Calculated properties

Task: estimate the rev-vdW-DF2//r2SCAN+rVV10 result for the reaction SiH3* → SiH2* + H* (decomposition of an adsorbed fragment; the group's H moves to a surface Si atom that is bonded to its site) at the two atoms of one dimer (Si-SiH3 and bare Si) on otherwise H-saturated 3C-SiC(001)-2×1 slab (1.52 nm² simulation cell) (remark: not checked against measurements).
Answer: reaction energy 0.09 eV

Task: estimate the PBEsol result for a 3-atom Mn cluster adsorbed on Si(111) whose top Si atoms each carry one CH3 (best structure from the search, no reaction with the substrate) (remark: the same calculation in r2SCAN+rVV10 missed its lab check; may include a change of the surface itself; rests on an intact structure that is metastable against reacting with the surface).
Answer: binding energy per atom against free atoms (positive if bound) 0.96 eV